Computed values

an O vacancy in a stack of orthorhombic Hf0.5Zr0.5O2 between TiN(111) electrodes (4.4 Å from the electrode's outer plane at interface 1, in the orthorhombic Hf0.5Zr0.5O2, at a site bonded to 2 Hf + 1 Zr, 6.3×10¹³ per cm²) was studied in LAK (remark: one site in one model; far spins add noise; not checked against measurements), where its formation energy at the electrode's Fermi level (against O2 molecules) equals 6.01 eV, its scavenging energy to move this site's O into the electrode (negative if favourable) (between the electrode's inner atoms) equals 7.52 eV, its scavenging energy to move this site's O into the electrode (negative if favourable) (in a vacancy of N that the electrode already has) equals 1.25 eV and its energy to move this site's O to the nearer interface (negative if favourable) equals 0.18 eV.
Within B3LYP-D4/C-PCM, the second intermediate in the aqueous cleavage of the Ge-N bond of Ge(OH)3-NH2 (a cluster model of the oxidised surface of a nitride of Ge) by HF2⁻ (3 further explicit waters, etchant at 1 mol/L, associative path; at this point: adduct) is found to have a Ge-N distance (bond to the leaving group) of 2.054 Å.
F on O's site in HfSiO4 (space group I41/amd) (in its lowest form at each charge) was studied in hybrid DFT (HSE06) (remark: a doubtful state; not checked against measurements), where its relaxation volume (charge -1, Fermi level at the valence band top) equals 5.0 Å³, its relaxation volume (charge -1, Fermi level at the conduction band bottom) equals 1.1 Å³, its slope of the formation energy with tensile biaxial strain in the (001) plane (charge -1, Fermi level at the valence band top) equals -2 meV/%, its slope of the formation energy with tensile strain under uniaxial stress along [100] (charge -1, Fermi level at the valence band top, minimum over orientations) equals -19 meV/% and its slope of the formation energy with tensile strain under uniaxial stress along [100] (charge -1, Fermi level at the valence band top, maximum over orientations) equals 17 meV/%.
Within DFT (r2SCAN), a defect pair of a B dopant on a Si site and a F interstitial in 4H-silicon carbide (4H polytype, charge 0, Cs symmetry, local vibrational mode: the highest of 4) (remark: the structure may be metastable in r2SCAN; may lie within the host's longitudinal optical band) is found to have a harmonic wavenumber of 968 cm-1 and a harmonic wavenumber (¹⁰B in place of ¹¹B at the defect's B) of 971 cm-1.
N(CH3)2 adsorbed on Si-terminated tetragonal MoSi2(112) precovered with 1.6 N(CH3)2 per nm² (1.24 nm² cell) was studied in rev-vdW-DF2 (remark: this method missed its lab check on clean surfaces), where its formation energy (against CH4(g), NH3(g) and H2(g)) equals 0.77 eV and its change in adsorption energy from the clean surface (positive if weaker) equals 0.14 eV.
An O atom (bonded to 1 In and 3 Zn; 2.82 Å from the defect) at an O vacancy holding one H (charge -1; as H on metal; the missing O was bonded to 4 Zn; nearest metals Zn at 1.8 Å, Zn at 1.9 Å, Zn at 2.4 Å, Zn at 2.6 Å and Zn at 3.2 Å) in a-In-Zn-O (cation ratio In:Zn = 1:5) was studied in LAK on r²SCAN geometries (remark: such values missed their lab check; a learned potential made the glass; it may ionize in a larger cell; metals trap two of the electrons, and in HSE06 such forms are almost never as stable as charge +1), where its quadrupole coupling C_Q of ¹⁷O equals -1.53 MHz.
Within harmonic transition-state theory on RPBE//rev-vdW-DF2, the reaction Al(CH3CH(CH2)CH3)2* + Co(tmeda)Cl2* → Al(CH3CH(CH2)CH3)2Cl* + Co(tmeda)Cl* on Al/Co-terminated CoAl(110) (tmeda: tetramethylethylenediamine) (remark: may include the slab's own magnetism; close to its periodic image, so may depend on the cell's size; no saddle, as the path falls straight to the products) is found to have a log10 of the forward rate constant in s⁻¹ (200 °C, per site at unit coverages) of 12.3, a log10 of the forward rate constant in s⁻¹ (300 °C, per site at unit coverages) of 12.2, a log10 of the forward rate constant in s⁻¹ (400 °C, per site at unit coverages) of 12.2 and a log10 of the backward rate constant in s⁻¹ (300 °C, per site at unit coverages) of 6.4.
A C atom (bonded to H, 2 C and Mn; C-C 1.42 to 1.43 Å, C-Mn 2.14 Å; one of 2 alike) of gaseous tricarbonyl(methylcyclopentadienyl)manganese (Mn(MeCp)(CO)3) (isolated molecule) was studied in r²SCAN+rVV10, where its bond length C-H equals 1.08 Å.
NbIrSi (space group Pnma) (r2SCAN structure, axes b < a < c) was studied in DFT-PBEsol, where its ballistic conductance per area (across the (111) plane) equals 0.181 ×10¹⁵ S/m².
Within HSE06-D3(BJ)//r²SCAN+rVV10 with a CCSD(T) cluster correction, the etch step (*O)3SiBr + HF(g) + H2O(g) → (*O)3SiF + HBr(g) + H2O(g) (HF replacing Br, with H2O as the proton's relay) on α-cristobalite SiO2(101) with 4.9 single silanols per nm² (1.63 nm² cell) (remark: r2SCAN+rVV10 missed its lab check on barriers; a higher saddle may lie on the way; a lower path may exist; the saddle covers only part of the step) is found to have an activation barrier (from the adsorbed state) of 1.48 eV, a transition-state energy (relative to the separated reactants) of 0.29 eV and a reverse barrier (from an intermediate) of 1.51 eV.
An O atom (bonded to 2 In and 1 Zn at 1.89 to 2.08 Å) in amorphous In-Zn oxide (In:Zn = 5:1) (defect-free, quenched sample 2) was studied in HSE06 on r²SCAN geometries (remark: such values missed their lab check; a learned potential made the glass), where its quadrupole coupling C_Q of ¹⁷O equals -5.34 MHz.
Within HSE06 ΔSCF on r²SCAN+rVV10 geometries, a C atom (in CH3Zn; bonded to 3 H and Zn) of reacted ZnMe2 (split into CH3Zn (on O) and CH3 (on Al)) on bare, unpassivated (0001) surface of the α polymorph of Al₂O₃ (coverage 0.73 per nm²) (remark: not checked against measurements; other products may be lower) is found to have a core-level C 1s binding-energy shift (relative to C bonded to 3 H and Zn in gaseous ZnMe2) of -1.58 eV.